DFT results

Compound	Symmetry	System	Functional	Computed gap between filled and empty levels [eV]
GeBiSb3Te7	P3m1	substitutional Sn impurity at the Ge site, 1 in 4	LDA	0.132
Ir2ZnB2	I4/mmm	-	r²SCAN	0.000
ordered Cd0.5Hg0.5Se	P3m1	substitutional S impurity at the Se site (next to 3 Cd and 1 Hg), 1 in 18	GGA-PBE	0.000
ordered Rb1.5K1.5AuO	P-4m2	neutral K-on-Rb antisite (site 1 of 2), 30-atom cell	PBE+D3	0.173